Formula	Space group	System	Theory	Remark	Result
wurtzite GaN	P6<sub>3</sub>mc	complex formed by a substitutional Mn impurity at the Ga site and a substitutional Sn impurity at the Ga site, ground-state structure at each charge state q	HSE06	not checked against measurements	(0/+) donor level above the valence band 1.25 eV; rate of change with pressure of E<sub>T</sub> − E<sub>V</sub> for the (+1/0) level 15 meV/GPa; d(E<sub>C</sub> − E<sub>T</sub>)/dp, +1/0 level 23 meV/GPa
α-Ga<sub>2</sub>O<sub>3</sub> (R-3c) with Sb at 3.12% of the Ga positions and a dopant density of 1.3 × 10²¹ /cm³	-	neutral dopants in a periodic supercell, undoped r2SCAN lattice parameters, without SOC	r2SCAN	not checked against measurements	calculated centroid of the Sb s-derived gap state above the VBM 2.62 eV; calculated lower bound of the Sb s defect band in the gap, referenced to the VB edge 2.35 eV; calculated upper edge of the Sb s impurity band in the gap, above the VBM 2.68 eV; occupation fraction of the Sb s-derived gap state 100 %; fraction of the Sb s level in the band gap residing on Sb 34 %
In-Ga-Zn oxide (amorphous, 5:1:6 metal atomic ratio)	-	O atom (bonded to 1 In and 2 Zn at 1.86 to 2.12 Å), defect-free, melt-quenched sample 5	r2SCAN with semicore states	such values missed their lab check; a learned potential made the glass	¹⁷O C_Q 4.98 MHz
N out-diffusion at the stepped Ru(10-15) surface	-	N areal density 1.0 nm⁻², from the energetically preferred site 2.15–4.3 Å below the surface to that in the top 2.15 Å	RPBE on rescaled rev-vdW-DF2 geometries	the same calculation in rev-vdW-DF2 missed its lab check	overall classical barrier height (ZPE excluded) 0.99 eV
HF-mediated In–As bond scission in the InAs model cluster In(OH)<sub>2</sub>(H<sub>2</sub>O)-AsH<sub>2</sub> in water	-	6 additional explicit H₂O, etchant at 1 mol L⁻¹, path starting with binding of the new group at the metal center	ωB97M-V/SMD//B3LYP-D4	this method missed its lab check; the metal has fewer neighbors than in many solids, so may react far more easily than its film; the metal may hold too few waters; ωB97M-V's barriers on metals are below measured ones	electronic part (gas phase) of the Gibbs activation barrier at 25 °C 133.5 kJ/mol; ΔΔG‡_solv (continuum model, 25 °C) -31.2 kJ/mol; zero-point energy contribution to the Gibbs free energy of activation at 25 °C -13.8 kJ/mol; thermal enthalpy term in the activation free energy at 25 °C -2.7 kJ/mol; −TΔS‡ at 25 °C 6.6 kJ/mol
In-Ga-Zn oxide (amorphous, 1:2:1 metal atomic ratio)	-	Ga atom (bonded to 4 O; to 5 O without the defect; 2.52 Å from the defect) at an O vacancy (charge +2; the missing O was bonded to 2 In, 1 Ga and 1 Zn; nearest metals In at 2.3 Å, In at 2.5 Å, Ga at 2.5 Å, Zn at 2.5 Å and In at 3.3 Å)	LAK on r2SCAN geometries	such values missed their lab check; a learned potential made the glass	⁷¹Ga NMR quadrupolar coupling parameter C_Q 13.6 MHz
diamond cubic Si	Fd-3m	Al on Si's site next to Au on Si's site, charge 0, spin 1, about C3v symmetry, nucleus: Al with 3 Si at 2.43 Å and 1 Au at 2.56 Å, part of the defect, 2.56 Å from the atom with the most spin	r2SCAN on HSE06 geometries	the ground state is unsure	²⁷Al C<sub>Q</sub> 16.3 MHz; spin-up minus spin-down electron count in the atom's Voronoi cell 0.025 electrons
B1 MgO	-	substitutional Cu impurity at the Mg site, neutral charge state with 1 unpaired electron	HSE06 (partly with r2SCAN force constants) + T-matrix and Boltzmann transport	the same calculation in r2SCAN missed its lab check; leaves out scattering by the defect's spin or reorientation; from a small supercell, whose images affect the defect strongly	phonon thermal conductivity at 300 K and a defect density of 1 × 10¹⁷ cm⁻³ 54.8 W/(m·K); lattice thermal conductivity (LTC) with 1 × 10^18 defects/cm^3 at T = 300 K 54.6 W/(m·K); lattice thermal conductivity (LTC) with 1 × 10^19 defects/cm^3 at T = 300 K 52.6 W/(m·K); phonon thermal conductivity at 300 K and a defect density of 1 × 10²⁰ cm⁻³ 41.9 W/(m·K); κ<sub>ph</sub> (T = 300 K, n<sub>def</sub> = 1 × 10²¹ cm⁻³) 21.2 W/(m·K)
fourth intermediate in the aqueous cleavage of the Si-N bond of Si(NH2)2(OH)-N(SiH3)2 (a cluster model of silicon nitride) by HF with H3PO4	-	3 further explicit waters, etchant at 1 mol/L, its parts already together, associative path; at this point: adduct	B3LYP-D4/C-PCM	-	Si–N distance to the leaving group 1.738 Å; new Si–F bond length 1.640 Å; ∠(new ligand–central atom–leaving group) 115 deg
bare Cu(111)	-	reaction Cl* + SiH3* → SiH3Cl (ligand's removal by a reducing agent's fragment; following SiH3Cl → SiH3* + Cl*; the grafted Si is bonded to three Cu of the surface), 0.88 nm² cell	r2SCAN+rVV10	-	Bader charge of reacting Si (TS) 1.96 e; Bader charge of reacting H (TS) -0.56 e; Bader charge of reacting Cl (TS) -0.60 e
AlN(10-10) with a single F on each outermost Al and a single H on each outermost N	-	recoil ejection of AlF from the surface, one run with AlF recoiling as a unit at an initial 14.74 eV along the outward normal, bound to the surface by 3 Al–N bonds, its Al starting 1.56 Å below the uppermost atom, 0.93 nm² supercell at 0 K	r2SCAN molecular dynamics	-	max atomic displacement (slab atoms, at the time of AlF escape) 1.07 Å
Si(OSiH<sub>3</sub>)(OH)<sub>2</sub>-CH<sub>3</sub> + H<sub>2</sub>SO<sub>5</sub> reaction in water (Si–C bond oxidation, low-k OSG cluster model)	-	3 extra explicit H2O, preassociated etchant at 1 mol/L, multistep oxidation	LC-ωPBE-D3(BJ)/SMD//B3LYP-D4	this method missed its lab check	G<sub>rel</sub> of the reactant complex (RC) at 25 °C, with the infinitely separated reactants set to zero 9.9 kJ/mol; Gibbs free energy of the first transition state (Si-O bond formation and H transfer) relative to the separated reactants at 25 °C 73.8 kJ/mol; ΔG(INT) vs. separated reactants (adduct, 25 °C) 73.8 kJ/mol; Gibbs energy of the second transition state relative to the separated reactants (C-O forms, Si-C breaks, O-O breaks and 2 H transfers, 25 °C) 174.2 kJ/mol; ΔG of the product complex vs. separated reactants (25 °C) -336.3 kJ/mol